Crystal & System & Method & Remark & Result \\
\hline
gas-phase reaction Ru(tfac)3 → Ru(tfac)2 + tfac & tfac: trifluoroacetylacetonato & a collision-limit estimate on PBE0-D3(BJ) & not checked against measurements & log10(k∞,max/s⁻¹) at 200 °C -13.2; log10(k∞,max/s⁻¹) at 300 °C -7.1; log10(k∞,max/s⁻¹) at 400 °C -2.8 \\
the gas-phase reaction BCpMe2 → BMe2 + Cp & - & a collision-limit estimate on PBE0-D3(BJ) & not checked against measurements & log10(k∞,max/s⁻¹) at 200 °C -18.6; log10(k∞,max/s⁻¹) at 300 °C -11.8; log10(k∞,max/s⁻¹) at 400 °C -7.1 \\
gas-phase reaction BMe2(OSiH3) → BMe2 + OSiH3 & - & a collision-limit estimate on ωB97M-V//PBE0-D3(BJ) & not checked against measurements & log10(k∞,max/s⁻¹) at 200 °C -50.2; log10(k∞,max/s⁻¹) at 300 °C -38.1; log10(k∞,max/s⁻¹) at 400 °C -29.6 \\
gas-phase reaction Ge(OSiMe3)4 → Ge(OSiMe3)3 + OSiMe3 & - & a collision-limit estimate on ωB97M(2)//PBE0-D3(BJ) & not checked against measurements & log10(k∞,max/s⁻¹) at 200 °C -31.9; log10(k∞,max/s⁻¹) at 300 °C -22.7; log10(k∞,max/s⁻¹) at 400 °C -16.3 \\
the gas-phase reaction BCl2(SH) → BCl2 + SH & - & a collision-limit estimate on CCSD(T)//PBE0-D3(BJ) & not checked against measurements & log10(k∞,max/s⁻¹) at 200 °C -29.8; log10(k∞,max/s⁻¹) at 300 °C -21.5; log10(k∞,max/s⁻¹) at 400 °C -15.7 \\
the gas-phase reaction [Mo(OEt)5]2 → 2 Mo(OEt)5 & - & a collision-limit estimate on PBE0-D3(BJ) & not checked against measurements; a ground state's spin is unsure & log10(k∞,max/s⁻¹) at 200 °C 10.0; log10(k∞,max/s⁻¹) at 300 °C 12.0 \\
gas-phase reaction B(CF3)Cl2 → B(CF3)Cl + Cl & - & a collision-limit estimate on ωB97M-V//PBE0-D3(BJ) & not checked against measurements & log10(k∞,max/s⁻¹) at 200 °C -39.9; log10(k∞,max/s⁻¹) at 300 °C -29.9; log10(k∞,max/s⁻¹) at 400 °C -22.9 \\
gas-phase reaction W(vinyl)Cl5 → WCl5 + vinyl & - & a collision-limit estimate on CCSD(T)//PBE0-D3(BJ) & not checked against measurements; spin-orbit coupling is treated only roughly & log10(k∞,max/s⁻¹) at 200 °C 4.2; log10(k∞,max/s⁻¹) at 300 °C 6.7; log10(k∞,max/s⁻¹) at 400 °C 8.5 \\
gas-phase reaction [GaMe2(NH2)]2 → 2 GaMe2(NH2) & - & a collision-limit estimate on CCSD(T)//PBE0-D3(BJ) & not checked against measurements & log10(k∞,max/s⁻¹) at 200 °C -0.2; log10(k∞,max/s⁻¹) at 300 °C 3.4; log10(k∞,max/s⁻¹) at 400 °C 5.9 \\
gas-phase reaction V(NEt2)4 → V(NEt2)3 + NEt2 & - & a collision-limit estimate on r2SCAN-D4//PBE0-D3(BJ) & not checked against measurements & log10(k∞,max/s⁻¹) at 200 °C -10.7; log10(k∞,max/s⁻¹) at 300 °C -5.2; log10(k∞,max/s⁻¹) at 400 °C -1.3 \\
gas-phase reaction Zr(OMe)4(NMe3) → Zr(OMe)4 + NMe3 & - & a collision-limit estimate on ωB97M(2)//PBE0-D3(BJ) & not checked against measurements & log10(k∞,max/s⁻¹) at 200 °C 9.2; log10(k∞,max/s⁻¹) at 300 °C 10.5; log10(k∞,max/s⁻¹) at 400 °C 11.5 \\
gas-phase reaction [SnF4]2 → 2 SnF4 & - & a collision-limit estimate on ωB97M-V//PBE0-D3(BJ) & not checked against measurements & log10(k∞,max/s⁻¹) at 200 °C 9.3; log10(k∞,max/s⁻¹) at 300 °C 10.8; log10(k∞,max/s⁻¹) at 400 °C 11.8 \\
the gas-phase reaction NiI → Ni + I & - & a collision-limit estimate on CCSD(T)//PBE0-D3(BJ) & not checked against measurements; spin-orbit coupling is treated only roughly; a ground state's spin is unsure & log10(k∞,max/s⁻¹) at 200 °C -14.0; log10(k∞,max/s⁻¹) at 300 °C -9.0; log10(k∞,max/s⁻¹) at 400 °C -5.4 \\
gas-phase reaction PMe2Cl → PMe2 + Cl & - & a collision-limit estimate on CCSD(T)//PBE0-D3(BJ) & not checked against measurements & log10(k∞,max/s⁻¹) at 200 °C -21.4; log10(k∞,max/s⁻¹) at 300 °C -14.7; log10(k∞,max/s⁻¹) at 400 °C -10.0 \\
gas-phase reaction Ta(OEt)5 → Ta(OEt)4 + OEt & - & a collision-limit estimate on PBE0-D3(BJ) & not checked against measurements & log10(k∞,max/s⁻¹) at 200 °C -24.1; log10(k∞,max/s⁻¹) at 300 °C -16.2; log10(k∞,max/s⁻¹) at 400 °C -10.6 \\
gas-phase reaction [In(OH)]2 → 2 In(OH) & - & a collision-limit estimate on ωB97M-V//PBE0-D3(BJ) & not checked against measurements & log10(k∞,max/s⁻¹) at 200 °C 1.0; log10(k∞,max/s⁻¹) at 300 °C 3.9; log10(k∞,max/s⁻¹) at 400 °C 5.9 \\